crystal; space group; theory; net moment [μB per atom]
Au5Ti; No. 65; BLYP; 0.1